Formula	Symmetry	Case	Functional	Remark	Result	measured
BCl3/GaAs(110), clean surface	-	coverage 0.74 per nm², intact	RPBE-D3//r2SCAN+rVV10	the same calculation in r2SCAN+rVV10 missed its lab check	adsorption energy (negative if bound) -0.89 eV	-
silicon on hafnium's site in a stack of monoclinic HfO2(010) sandwiched between TiN(001) electrodes	-	3.1 Å from the electrode's outer plane at interface 1, in the monoclinic HfO2, at a site bonded to 7 O, 9.4×10¹³ per cm²	LAK	one site in one model; includes another atom's leaving its site	number of Bader electrons that the electrode gains from the defect 0.04; Bader charge of the Si atom 3.35 e	-
surface step Rh(CH2CHCHCH2)* + O* → Rh(CH2CHCHCH)* + OH* on the (111) face of rhodium	-	-	harmonic transition-state theory on r2SCAN+rVV10//rev-vdW-DF2	the same calculation in rev-vdW-DF2 missed its lab check on barriers; the slab's lower magnetic state isn't used	log10 of the forward rate constant in s⁻¹ (200 °C, per site at unit coverages) -2.7; log10 of the forward rate constant in s⁻¹ (300 °C, per site at unit coverages) 0.1; log10 of the forward rate constant in s⁻¹ (400 °C, per site at unit coverages) 2.0; log10 of the backward rate constant in s⁻¹ (300 °C, per site at unit coverages) -0.1	-
a-InGaZnO (In:Ga:Zn = 1:4:1)	-	O atom (bonded to 3 Ga at 1.86 to 1.92 Å), defect-free, quenched sample 2	DFT-r2SCAN	such values missed their lab check; a learned potential made the glass	quadrupole coupling C_Q of ¹⁷O 5.58 MHz; field-gradient asymmetry η 0.32	-
AlSb	F-43m	(111) intrinsic stacking fault	LDA on r2SCAN geometries	-	fault energy 23.5 mJ/m²	-
the aqueous cleavage of the Al-N bond of Al(OH)2(H2O)-NHAl(OH)2(H2O) (a cluster model of AlN) by two HF	-	3 further explicit waters, etchant at 1 mol/L, its parts already together, a path on which the metal first binds the new group	ωB97M-V/C-PCM//B3LYP-D4	this method missed its lab check; rough, as its top isn't a saddle; the metal has fewer neighbors than in many solids, so may react far more easily than its film; the metal may hold too few waters; ωB97M-V's barriers on metals are below measured ones; forms with a further bridge, which can be much lower, were left out	Gibbs energy barrier at 25 °C (largest rise from the reactants or any minimum reached first) 55.3 kJ/mol; log10 of the Eyring rate per bond in s⁻¹ (25 °C, 1 mol/L of preassociated etchant) 3.1	-
Ti at the Σ5 (310)[001] symmetric tilt grain boundary in fcc Ir	-	substituting for Ir, 4.28 solute atoms per nm²	LAK + Landauer transport	the same calculation in r2SCAN missed its lab check on pure metals' clean boundaries; may not be converged	specific resistance added to the clean boundary's 0.182 fΩ m²; specific resistance 1.00 fΩ m²; mean electron reflection probability 66.9 %; Landauer conductance per area 0.6677 ×10¹⁵ S/m²	-
SiO2 on unstrained Si0.5Ge0.5(001)	-	Ge atom (bonded to 2 Si at 2.40 Å and 2 Ge at 2.44 to 2.45 Å; 8.9 Å into the Si0.5Ge0.5 from the interface) in a stack	PBEsol ΔSCF on HSE06 geometries	atoms' shifts narrowly missed their lab check; one small model of the interface; the alloy is an ordered stand-in	core-level Ge 2p binding-energy shift (relative to the mean line inside the Si0.5Ge0.5) 0.00 eV; initial-state part of the Ge 2p shift (relative to the mean line inside the Si0.5Ge0.5) 0.00 eV; final-state (screening) part of the Ge 2p shift (relative to the mean line inside the Si0.5Ge0.5) 0.00 eV	-
wurtzite GaN (10-10) slab model (space group P63mc, 6 cation layers, no substrate)	-	at +2% biaxial strain, bare	PBEsol on r2SCAN+rVV10 geometries	not checked against measurements	surface energy (mean of both faces, relative to the equally strained crystal) 1.63 J/m2; energy relative to the bulk wurtzite (P63mc) phase without strain 314.8 meV per cation; energy of the equally strained crystal that it was cut from relative to the bulk wurtzite (P63mc) phase without strain 22.9 meV per cation; magnitude of the difference between its faces' vacuum levels 0.01 eV	-
wurtzite Al0.75Sc0.25N co-doped with Si on 2.08% of cation sites and C on 2.08% of anion sites	-	stress-free, one quasi-random Al35Sc12SiCN47 cell	DFT-HSE06	-	longitudinal sound speed along c at open circuit 9.35 km/s	-
WSi2	I4/mmm	C11b structure, in biaxial tension in (100), equal strains in the plane, free along its normal	DFT-r2SCAN	not checked against measurements; approximate; only a few wavevectors were tested	true stress at the first instability (by a soft phonon) 29.6 GPa; engineering biaxial strain at the first instability 8.2 %	-
InF3 (01-12)	-	ligand transfer F* + GeCl4 → Cl* + GeFCl3, which hands Cl to a top In atom (originally bonded to 6 F), 1.17 nm² cell	RPBE//r2SCAN+rVV10	not checked against measurements	adsorption energy before reaction (negative if bound) 0.87 eV; reaction energy (from the separated reactants to the separated products) -0.12 eV; reaction energy (from the separated reactants to the adsorbed products, before desorption) 0.41 eV; desorption energy of the gaseous product -0.53 eV	-
bare Mo(110) versus amorphous SiO2 with 4.1 OH per nm²	-	initial uptake of bis(tert-butylimido)bis(dimethylamido)molybdenum after the inhibitor bis(dimethylamino)dimethylsilane (100 Pa; a full layer wherever it stays), precursor at 10 Pa	transition-state theory on r2SCAN+rVV10 (no better than guessing on published processes)	this method missed its lab check on sticking probabilities; first steps on ideal surfaces, not a film's selectivity; one patch of a glass that a learned potential made; the slab has a lower form; this approach missed its lab check on selectivity; uptake on Mo(110) is rough; uptake on SiO2 is rough	log10 of the uptake rate on Mo(110) over that on SiO2 (150 °C) -26.4; log10 of the uptake rate on Mo(110) over that on SiO2 (250 °C) -21.1; log10 of the uptake rate on Mo(110) over that on SiO2 (350 °C) -17.6	-
Rh on Ta's site in amorphous TaC	-	mean over sites	DFT-r2SCAN	a learned potential made the glass	Bader charge of Rh -0.14 e; Bader volume of Rh 16.8 Å³; magnetic moment of Rh 0.0 μB; distance from Rh to its nearest atom 2.09 Å	-
dried amorphous SiO2 surface with strained, exposed Si and a free OH density of 1.4 nm⁻²	-	C atom (bonded to H, 2 C and Ru; one of 5 alike) of intact adsorbed (2,4-dimethylpentadienyl)(ethylcyclopentadienyl)ruthenium, coverage 0.69 per nm²	r2SCAN ΔSCF on r2SCAN+rVV10 geometries	its lab check passed, but had no case like this; one small patch, and a learned potential made the glass; the surface is metastable, as it has a lower form	core-level C 1s binding energy (from the vacuum level of the adsorbate-free surface, calibrated to one measured line) 291.81 eV	-
amorphous oxide of In and Zn in the atomic ratio 1:3	-	Zn atom (neighbours O at 1.97, 1.98 and 2.01 Å; H at 1.67 Å; nearest metal Zn at 2.69 Å; 1.67 Å from the defect) at interstitial H (charge -1; as H on metal; nearest metals Zn at 1.7 Å, Zn at 1.7 Å, Zn at 2.6 Å, Zn at 2.6 Å and Zn at 2.7 Å)	HSE06 on r2SCAN geometries	such values missed their lab check; a learned potential made the glass; usually not the lowest form at this charge	quadrupole coupling C_Q of ⁶⁷Zn 11.6 MHz; field-gradient asymmetry η 0.36	-
N at the coincidence interface of Cu(111) with Ta-terminated WC-type TaN(0001)	-	one solute atom per 0.66 nm², matched at 4:3 surface cells, rotated by 30°, TaN strained by -0.6% and -0.6%	RPBE	not checked against measurements; an idealized interface, with no sites tried inside the TaN	segregation energy from an interstitial site in bulk Cu (negative if bound) (most stable site) -2.75 eV	-
Au	Fm-3m	C_i center	DFT-r2SCAN	-	relaxation volume (216-site supercell) 15.0 Å³; distance from the defect atom to the nearest Au atom 2.03 Å; Bader charge of the C defect atom -0.34 e	-
HCl on β-Si3N4(0001) with 6.0 Cl and 6.0 NH per nm²	-	coverage 0.67 per nm², intact	HSE06-D3//r2SCAN+rVV10	not checked against measurements	adsorption energy (negative if bound) -0.18 eV	-
the aqueous oxidation of the Si-H bond of Si(BH3⁻)(SiH3)(OH)-H (a cluster model of silicon with boron) by HO2⁻	-	3 further explicit waters, etchant at 1 mol/L, multistep oxidation	ωB97M-V/C-PCM//B3LYP-D4	this method missed its lab check; the change with temperature is unreliable; continuum solvation is poor at so high a charge	log10 of the Eyring rate per bond in s⁻¹ (80 °C, 1 mol/L of etchant) -1.6	-
the reaction ZrI4* + SiCl3* → ZrI3* + SiCl3I* on Si-terminated ZrSi2(021) (axes c < a < b)	-	-	RPBE//rev-vdW-DF2	this method puts whole depositions too far uphill	reaction energy (each species adsorbed separately) 0.70 eV	-
gas-phase dissociative ionization e⁻ + Mo(NtBu)Cl → MoCl⁺ + NtBu + 2 e⁻	-	-	B2GP-PLYP-D3(BJ)//ωB97X-D3(BJ)	not checked against measurements	thermochemical threshold energy at 0 K 12.98 eV	-
bcc W Σ3(111)[1-10] symmetric tilt grain boundary with interstitial O	-	one O atom per 0.17 nm² of boundary, pulled along its normal at 0 K with the lateral lattice held, 30-site bicrystal 4.5 Å across at its narrowest with boundaries 14 Å apart, strain counted from the clean bicrystal's length, tension positive	DFT-PBEsol	not fully relaxed	normal stress (at 12% strain) 12.7 GPa	-
the reaction AlH(CH3)2* → AlH(CH3)* + CH3* on Al/Ni-terminated NiAl(110) precovered with 8.5 CO per nm²	-	0.94 nm² cell	optB88-vdW//rev-vdW-DF2	this method puts whole depositions too far uphill; the layer rearranges into a higher form than its reference, and a lower one may exist	reaction energy (each species adsorbed separately) 0.25 eV	-
the transition state for diffusion of N into the Mo(110) surface	-	the most weakly bound atom of an adsorbed layer of 5.3 N atoms/nm² (3 per cell), with the others left on the surface, between its most stable site on the surface and that up to 2.15 Å deep	rev-vdW-DF2	-	height of N above the clean surface's top atoms -0.78 Å; distance from N to the nearest Mo 1.92 Å; distance from N to the nearest other N of the layer 3.08 Å; Bader charge of N -1.34 e	-
fluorite-type CoSi2	-	He_i center, in the lowest form on its migration path	DFT-r2SCAN	not checked against measurements	relaxation volume 3.8 Å³	-
the gas-phase dissociative ionization e⁻ + SnMe3(CH2tBu) → SnMe3 + CH2tBu⁺ (rearranged) + 2 e⁻	-	-	ωB97M-V//ωB97X-D3(BJ)	not checked against measurements	thermochemical threshold energy at 0 K 9.28 eV	-
a-InGaZnO (In:Ga:Zn = 5:1:6)	-	H atom (neighbours Zn at 1.70 Å (which has 4 O), In at 2.28 Å (4 O); nearest O at 2.39 and 2.46 Å) with the most spin in its sphere at interstitial H (charge 0; as H on metal; nearest metals Zn at 1.7 Å, In at 2.3 Å, In at 2.5 Å, In at 3.1 Å and Zn at 3.2 Å)	HSE06 on r2SCAN geometries	a learned potential made the glass; the structure isn't a minimum in HSE06; this form is never the stable one in HSE06	isotropic ¹H hyperfine coupling 886 MHz; principal ¹H hyperfine value (smallest in size) 884 MHz; principal ¹H hyperfine value (middle in size) 886 MHz; principal ¹H hyperfine value (largest in size) 888 MHz	-
Ge	-	S_Ge center, net spin 0 μB at charge +2 and 1 μB at charge +1	DFT-HSE06	-	transition level above valence band (+2/+1) 0.29 eV; transition level below conduction band (+2/+1) 0.51 eV	Ge (Fd-3m): defect level below the conduction band 280 meV (for S, substitutional double donor, neutral state D0 (0/+)), defect level below the conduction band 590 meV (for S, substitutional double donor, singly ionised state D+ (+/++))
Ba-doped, O-deficient tetragonal HfO2 (P42/nmc) with Ba on 3.12% of cation sites and compensating vacancies on 1.56% of O sites	-	clamped to the polar phase's (111) plane at 0% biaxial strain, in its own lowest orientation, one quasi-random Hf31BaO63 cell	DFT-r2SCAN	the same calculation in r2SCAN+rVV10 missed its lab check; the tetragonal cell is distorted, and is tetragonal only on average	energy relative to the polar Pca21 film 53.4 meV per formula unit	-
the gas-phase dissociation C6F14 → CF3CFCF2CF2CF2CF3 + F	-	parent molecule: perfluorohexane	r2SCAN-D4//ωB97X-D3(BJ)	not checked against measurements	bond dissociation energy at 0 K 4.73 eV	-
gallium-doped wurtzite Al0.67Sc0.33N (16.7% of cation sites)	-	(0001) film at 0% biaxial strain, one quasi-random Al24Sc16Ga8N48 cell, single domain	DFT-r2SCAN	not checked against measurements	elastic constant C11 305 GPa; elastic constant C12 146 GPa; elastic constant C13 128 GPa; elastic constant C33 220 GPa; elastic constant C44 96 GPa	-